First-principles data

* an uncharged 180° domain wall in an NbOI2-type monolayer of NbOClBr (Cl and Br on alternate bridges, with the metals paired across Cl), started between two pairs of chains, two walls per 4 cells: DFT (PBEsol) (remark: not checked against measurements; the wall may be at a saddle, and functionals differ widely) wall energy (negative if stripes are preferred) 0.26 meV/Å, wall width (from the steepest gradient between rows) 4.0 Å, peak polar displacement between the walls as a share of the uniform layer's 1